Calculated properties

AlInP2(100) (P-4m2) [zincblende (110)] on a RbTmS2(0001) (R-3m) substrate, lattice match 3 / r2SCAN+rVV10 with HSE06 band edges (remark: 4f levels left out) / Ev(AlInP2) - Ev(RbTmS2): -1.30 eV / Ec(AlInP2) - Ec(RbTmS2): -2.30 eV
F-43m ZnSe(100) on P4/nmm BiOBr(001) / r2SCAN+rVV10 with HSE06 band edges / Ev(ZnSe) - Ev(BiOBr): 2.52 eV / Ec(ZnSe) - Ec(BiOBr): 2.06 eV
Na2PtO2(011) (Immm) on a CaF2(110) (Fm-3m) substrate, lattice match 2 / r2SCAN+rVV10 with HSE06 band edges / Ev(Na2PtO2) - Ev(CaF2): 4.88 eV / Ec(Na2PtO2) - Ec(CaF2): -1.42 eV
Pnma GeS(100) on Cmc21 BaZnF4(010), fit 2 / r2SCAN+rVV10 with HSE06 band edges / Ev(GeS) - Ev(BaZnF4): 4.30 eV / Ec(GeS) - Ec(BaZnF4): -1.18 eV
R-3m NaInS2(10-14) on Pnma Ba3GeO(010) / r2SCAN+rVV10 with HSE06 band edges / Ev(NaInS2) - Ev(Ba3GeO): -2.52 eV / Ec(NaInS2) - Ec(Ba3GeO): -0.291 eV
Sr4As2O(001) (I4/mmm) on a Ga2O3(10-11) (R-3c) substrate / r2SCAN+rVV10 with HSE06 band edges / Ev(Sr4As2O) - Ev(Ga2O3): 3.68 eV / Ec(Sr4As2O) - Ec(Ga2O3): 0.792 eV
AlF3(01-12) (R-3c) on a NiWO4(010) (P2/c) substrate / r2SCAN+rVV10 with HSE06 band edges / Ev(AlF3) - Ev(NiWO4): -5.84 eV / Ec(AlF3) - Ec(NiWO4): 1.02 eV
TlBr(110) (Pm-3m) on a ZrMo2O8(001) (C2/c) substrate / r2SCAN+rVV10 with HSE06 band edges / Ev(TlBr) - Ev(ZrMo2O8): 2.76 eV / Ec(TlBr) - Ec(ZrMo2O8): 0.284 eV
CuScO2(11-20) (P63/mmc) on a Bi2OS2(001) (P4/nmm) substrate / r2SCAN+rVV10 with HSE06 band edges / Ev(CuScO2) - Ev(Bi2OS2): -0.219 eV / Ec(CuScO2) - Ec(Bi2OS2): 2.49 eV
Ca5P3O12F(0001) (P63/m) on a Sr3P2O8(0001) (R-3m) substrate / r2SCAN+rVV10 with HSE06 band edges / Ev(Ca5P3O12F) - Ev(Sr3P2O8): -0.473 eV / Ec(Ca5P3O12F) - Ec(Sr3P2O8): -0.464 eV
Ca2AsI(10-14) (R-3m) on a Si(100) (Fd-3m) substrate, lattice match 2 / r2SCAN+rVV10 with HSE06 band edges / Ev(Ca2AsI) - Ev(Si): -0.353 eV / Ec(Ca2AsI) - Ec(Si): 0.635 eV
BiOI(001) (P4/nmm) on a SrTiO3(100) (Pm-3m) substrate / r2SCAN+rVV10 with HSE06 band edges / Ev(BiOI) - Ev(SrTiO3): -0.435 eV / Ec(BiOI) - Ec(SrTiO3): -1.76 eV
HfO2(100) (P42/nmc) on a FeAs2(010) (Pnnm) substrate, lattice match 2 / r2SCAN+rVV10 with HSE06 band edges / Ev(HfO2) - Ev(FeAs2): -3.22 eV / Ec(HfO2) - Ec(FeAs2): 1.76 eV
BaSe3(100) (P-421m) on an Ag3PS4(010) (Pmn21) substrate / r2SCAN+rVV10 with HSE06 band edges / Ev(BaSe3) - Ev(Ag3PS4): -0.0279 eV / Ec(BaSe3) - Ec(Ag3PS4): -0.467 eV
CaO(100) (Fm-3m) on a BaAl2Te4(100) (P4/nbm) substrate / r2SCAN+rVV10 with HSE06 band edges / Ev(CaO) - Ev(BaAl2Te4): 0.406 eV / Ec(CaO) - Ec(BaAl2Te4): 3.71 eV
I4/mmm SrO2(001) on Amm2 BaTiO3(100) / r2SCAN+rVV10 with HSE06 band edges / Ev(SrO2) - Ev(BaTiO3): 0.811 eV / Ec(SrO2) - Ec(BaTiO3): 2.00 eV
Fm-3m BaF2(110) on Fd-3m Si(110), fit 4 / r2SCAN+rVV10 with HSE06 band edges / Ev(BaF2) - Ev(Si): -4.52 eV / Ec(BaF2) - Ec(Si): 3.20 eV
NiCl2(0001) (R-3m) on a Si(111) (Fd-3m) substrate / r2SCAN+rVV10 with HSE06 band edges / Ev(NiCl2) - Ev(Si): -2.40 eV / Ec(NiCl2) - Ec(Si): 0.717 eV
Nb2O5(100) (C2/c) on an AlN(11-20) (P63mc) substrate / r2SCAN+rVV10 with HSE06 band edges / Ev(Nb2O5) - Ev(AlN): -0.775 eV / Ec(Nb2O5) - Ec(AlN): -2.31 eV
SrBr2(001) (P4/n) on a Si(100) (Fd-3m) substrate / r2SCAN+rVV10 with HSE06 band edges / Ev(SrBr2) - Ev(Si): -2.98 eV / Ec(SrBr2) - Ec(Si): 1.41 eV
Ba2In2O5(100) (Ima2) on a GaSb(100) (F-43m) substrate / r2SCAN+rVV10 with HSE06 band edges / Ev(Ba2In2O5) - Ev(GaSb): -1.40 eV / Ec(Ba2In2O5) - Ec(GaSb): 0.169 eV
Mg3NF3(100) (Pm-3m) on a CsPbCl3(100) (Pm-3m) substrate / r2SCAN+rVV10 with HSE06 band edges / Ev(Mg3NF3) - Ev(CsPbCl3): -0.947 eV / Ec(Mg3NF3) - Ec(CsPbCl3): 2.98 eV
Si(111) (Fd-3m) on a BaBr2(101) (Pnma) substrate / r2SCAN+rVV10 with HSE06 band edges / Ev(Si) - Ev(BaBr2): 2.53 eV / Ec(Si) - Ec(BaBr2): -1.55 eV
MgPSe3(0001) (R-3) on a Ca2SnO4(010) (Pbam) substrate / r2SCAN+rVV10 with HSE06 band edges / Ev(MgPSe3) - Ev(Ca2SnO4): -0.0537 eV / Ec(MgPSe3) - Ec(Ca2SnO4): -1.53 eV
F-43m CuI(110) on F-43m CdS(110) / r2SCAN+rVV10 with HSE06 band edges / Ev(CuI) - Ev(CdS): 1.17 eV / Ec(CuI) - Ec(CdS): 1.61 eV
CaCl2(010) (Pnnm) on a Ge(100) (Fd-3m) substrate / r2SCAN+rVV10 with HSE06 band edges / Ev(CaCl2) - Ev(Ge): -3.88 eV / Ec(CaCl2) - Ec(Ge): 2.50 eV
ScAl3C3(0001) (P63/mmc) on a ZnAl2O4(111) (Fd-3m) substrate / r2SCAN+rVV10 with HSE06 band edges / Ev(ScAl3C3) - Ev(ZnAl2O4): 4.91 eV / Ec(ScAl3C3) - Ec(ZnAl2O4): -0.397 eV
Ta2O5(111) (C2/c) on an Al2O3(01-12) (R-3c) substrate / r2SCAN+rVV10 with HSE06 band edges / Ev(Ta2O5) - Ev(Al2O3): 0.263 eV / Ec(Ta2O5) - Ec(Al2O3): -3.25 eV
C(111) (Fd-3m) on a Tl2PtCl6(111) (Fm-3m) substrate / r2SCAN+rVV10 with HSE06 band edges / Ev(C) - Ev(Tl2PtCl6): 0.322 eV / Ec(C) - Ec(Tl2PtCl6): 3.07 eV
Fm-3m PbS(100) on Pm-3m CsPbF3(100) / r2SCAN+rVV10 with HSE06 band edges / Ev(PbS) - Ev(CsPbF3): 0.914 eV / Ec(PbS) - Ec(CsPbF3): -1.40 eV
HfO2(101) (P42/nmc) on a RbErS2(0001) (R-3m) substrate / r2SCAN+rVV10 with HSE06 band edges (remark: 4f levels left out) / Ev(HfO2) - Ev(RbErS2): -5.58 eV / Ec(HfO2) - Ec(RbErS2): -2.44 eV
YScO3(110) (Pnma) on a MgB9N(0001) (R-3m) substrate / r2SCAN+rVV10 with HSE06 band edges / Ev(YScO3) - Ev(MgB9N): -2.20 eV / Ec(YScO3) - Ec(MgB9N): 1.75 eV